{"formula": "orthorhombic AgCuAl2", "sg": "Pmm2, #25", "xc": "DFT (PBEsol)", "lowest ω_opt(Γ) (< 0 if imaginary) [cm-1]": 91.26, "λep": 0.222, "average distance an electron travels between collisions at 300 K [nm]": 22.67}
{"formula": "orthorhombic ordered LaZnAs0.25P0.75", "sg": "Imm2, #44", "xc": "PET-OMat-S (machine-learned potential)", "Hill-averaged shear modulus GH [GPa]": 50.53, "Hill Young's modulus EH [GPa]": 123.7, "maximum phonon frequency at Γ (simulation cell) [cm-1]": 338.2, "ΔH_mix relative to LaZnAs (P63/mmc) and LaZnP (P63/mmc) [meV atom⁻¹]": 4.363, "isotropic Poisson ratio (VRH)": 0.224, "speed of sound (longitudinal, polycrystalline) [km s⁻¹]": 4.744}
{"formula": "Ba3Sb2O8", "sg": "R-3m", "case": "+2.4% biaxial strain in the (0001) plane, other dimensions held", "xc": "DFT (r2SCAN)", "energy difference ΔE with respect to the unstrained lattice [meV atom⁻¹]": 8.382, "⟨σ∥⟩ (tension positive) [GPa]": 3.011}
{"formula": "cubic ScHfIrRh", "sg": "F-43m, #216", "xc": "DFT (r2SCAN)", "enthalpy of formation [eV/atom]": -1.06}